Simulation summary

calcium nickel nitride (space group P4$_{2}$/mmc); rev-vdW-DF2; N(E) within ~0.4 eV of E$_{F}$: 0.476 states/eV per atom
Ge$_{4}$HfLa$_{2}$Pt$_{3}$ (space group C222); DFT (r2SCAN); N(E) within ~0.4 eV of E$_{F}$: 0.353 states/eV per atom
AgAl$_{5}$ (space group P3m1), Au on the Ag site (Au$_{\mathrm{Ag}}$) (site 2 of 2), 1 in 8; DFT (r2SCAN); N(E) within ~0.4 eV of E$_{F}$: 0.343 states/eV per atom
Ba$_{5}$Bi$_{3}$O (space group Fmmm); DFT (r2SCAN); N(E) within ~0.4 eV of E$_{F}$: 0.251 states/eV per atom
SnTaTi$_{2}$ (space group P4$_{2}$/mmc), neutral Ti on the Ta site (Ti$_{\mathrm{Ta}}$), 32-atom cell; DFT-PBEsol; N(E) within ~0.4 eV of E$_{F}$: 1.399 states/eV per atom
orthorhombic ruthenium diboride; BEEF-vdW; N(E) within ~0.4 eV of E$_{F}$: 0.254 states/eV per atom
hexagonal yttrium disilicide, Na on the Si site (Na$_{\mathrm{Si}}$), 4.17% Na; r²SCAN+D3(BJ); N(E) within ~0.4 eV of E$_{F}$: 0.442 states/eV per atom
CGeSi$_{2}$ (space group Pmc2$_{1}$), neutral Ge vacancy (V$_{\mathrm{Ge}}$) (site 2 of 2), 32-atom cell; DFT (r2SCAN); N(E) within ~0.4 eV of E$_{F}$: 0.106 states/eV per atom
Al$_{4}$Ca$_{2}$PdPt$_{3}$ (space group P$\bar{4}$m2), neutral Pt vacancy (V$_{\mathrm{Pt}}$) (4-fold site), 40-atom cell; DFT-PBEsol; N(E) within ~0.4 eV of E$_{F}$: 0.474 states/eV per atom
CuNiZr$_{4}$ (space group P4/mcc), neutral Cu vacancy (V$_{\mathrm{Cu}}$), 24-atom cell; hybrid DFT (HSE06); N(E) within ~0.4 eV of E$_{F}$: 0.864 states/eV per atom
NbS$_{8}$SnW$_{2}$ (space group P3m1), Bi on the W site (Bi$_{\mathrm{W}}$) (site 2 of 2), 1 in 6; MS1; N(E) within ~0.4 eV of E$_{F}$: 0.317 states/eV per atom
Au$_{3}$BiSr$_{4}$ (space group I4/mmm); optB88-vdW; N(E) within ~0.4 eV of E$_{F}$: 0.498 states/eV per atom